DFT results

Within r²SCAN + Boltzmann transport with a constant mean free path, TiBe12 in I4/mmm (r2SCAN structure) (remark: this method missed its lab check; so anisotropic that a polycrystal's value can lie far from the mean) is found to have a normal Hall coefficient at 295 K (low field along a, negative for n-type conduction) of 1.30 ×10⁻¹⁰ m³/C, a R_H (ordinary, B → 0, B ∥ c, T = 295 K, negative if electron-like) of 6.10 ×10⁻¹⁰ m³/C and a direction-averaged initial slope dρ_H/dB of the ordinary Hall resistivity at 295 K (negative if electron-like) of 2.90 ×10⁻¹⁰ m³/C.
Within rev-vdW-DF2, atomic I adsorbed on Si-terminated tetragonal MoSi2(112) precovered with 7.3 Si per nm² (1.24 nm² cell) (remark: the surface itself rearranges; the layer rearranges into a lower form than its reference; the search may have missed a lower arrangement of the layer) is found to have a shortest adsorbate-to-substrate I–Si bond distance of 2.55 angstrom.
the decomposition of surface-bound MoOI to surface-bound MoO and iodine adatom on Mo(321) was studied in rev-vdW-DF2 (remark: this method missed its lab check; an earlier saddle may be higher), where its E_a from the adsorbed reactant equals 0.11 eV.
The reaction [C4H9S]* + Hf(NMe2)4 → NMe2* + [C4H9S]Hf(NMe2)3 (Hf(NMe2)4 = tetrakis(dimethylamido)hafnium) at a full inhibitor layer of butanethiol (bound by BuSH + OH* → C4H9S* + H2O; 3.3 per nm²), less one molecule per cell, on a-HfO2 with an OH site density of 6.7 sites/nm² (1.19 nm² surface unit cell, gas-phase pressure of 10 Pa) was studied in transition-state theory on rev-vdW-DF2//r²SCAN+rVV10 (remark: not checked against measurements; from a constrained structure, not a true saddle; one patch of a glass that a learned potential made; the products lie above the transition state; the top may be a constrained point on the way into the layer; with estimated vibrations), where its log10 k_fwd (k_fwd in s⁻¹, adsorbed reactant) at 250 °C equals 10.3.
Within r²SCAN+rVV10, a gain peak (mostly the symmetric Si-H stretch of SiH3 bonded to Ge) in the infrared difference spectrum (after less before, reacting groups only, field normal to the surface, 20 cm-1 line width) of the step SiH3CH3(g) → SiH3* + CH3* (at neighbouring atoms of two dimers in one row (bare Ge and bare Ge)) on otherwise H-passivated Si(001)-(2×1) surface (computational cell 2.4 nm² in area) (remark: not checked against measurements; this method's intensities are noisy on Si and Ge, and weak ones by twofold or more; the product may have lower forms) is found to have a gain in integrated IR intensity per cell, taken as that of one line of matching height of 29 km/mol.
Within r²SCAN, a Ge–C defect pair (GeSi–CSi) in α-quartz silica in P3_221, #154 (charge 0, C1 symmetry, local vibrational mode: the 2nd highest of 5, in a phonon gap) (remark: its lab check passed, but had no case like this) is found to have a Δω_harm (¹²C→¹³C at defect C) of -16.3 cm^-1.
Within r²SCAN, the 3C polytype of SiC (F-43m) in which antimony substitutes for 1.56% of the carbon atoms (7.6×10²⁰ dopants per cm³) (neutral dopants in a periodic supercell, undoped r2SCAN lattice parameters, without SOC) (remark: not checked against measurements) is found to have a Fermi energy measured from the bottom of the conduction band for rigid filling of the undoped host bands with as many electrons of 0.421 eV and a rigid-band DOS at E_F of the host at the same n-type carrier concentration of 2.9e+21 per eV per cm³.
the gas-phase reaction e + SF5 → SF4 + F⁺ + 2e was studied in r²SCAN-D4//ωB97X-D3(BJ) (remark: not checked against measurements), where its thermodynamic threshold energy at 0 K equals 19.53 eV.
the reaction RhF6* + AlCl3* → RhF5* + AlCl3F* on the Al/Rh-terminated RhAl(110) surface was studied in optB88-vdW//rev-vdW-DF2 (remark: this method puts whole depositions too far uphill), where its ΔE_r (each adsorbed species calculated separately) equals -3.98 eV.
The reaction O-[C4H12NSi]* + TiCl4 → O-TiCl3* + [C4H12NSi]Cl* at a full inhibitor layer of bis(dimethylamino)dimethylsilane (bound by SiMe2(NMe2)2 + H* → SiC4H12N* + C2H7N; 2.0 per nm²) on a-TiO2 with an OH site density of 4.1 sites/nm² (1.46 nm² of surface per supercell) was studied in r²SCAN+rVV10 (remark: one patch of a glass that a learned potential made), where its d(Si–Cl) of the reacting pair at the TS equals 2.34 angstrom, its d(Ti–O) of the reacting pair at the TS equals 1.88 angstrom, its d(Si–O) of the reacting pair at the TS equals 2.03 angstrom and its d(Ti–Cl) of the reacting pair at the TS equals 2.58 angstrom.
a Si DB with three C nearest neighbours near the interface of SiO2/4H-SiC, polar faces (0.8 Å into the 4H-SiC from interface 1, the Si face, (0001), of 4H-SiC against SiO2, total charge -1, reaction: Si-H + H in a bond of the channel → bare Si + H2) was studied in HISS (remark: one path at one site in one model; the bonds that change differ from those named; an end point may not be fully relaxed; more than one step, with one saddle converged; the reactants have a lower arrangement; the same calculation in HSE06 missed its lab check), where its activation energy of the forward reaction equals 0.35 eV.
Within r²SCAN+rVV10, a free-standing (101) film of 3 cation layers cut from tetragonal (P42/nmc) ZrO2 (indexed on a 3.6 × 3.6 × 5.2 Å cell, with 4 H2O taken up on each face per 45 Å² cell) (remark: not checked against measurements) is found to have a surface stress f_xx (x along the 7.19 Å cell edge, tensile > 0) of -1.26 N/m, an in-plane surface stress normal to the 7.19 Å lattice vector (positive = tensile) of 0.97 N/m and an abs. shear surface stress (along the 7.19 Å cell axis) of 0.00 N/m.